Simulation summary

Calculations on Si on V's site in VN (P-6m2) with optB86b-vdW on r²SCAN geometries (remark: not checked against measurements) yield a solution energy of Si relative to bulk Si and bulk V of 3.78 eV.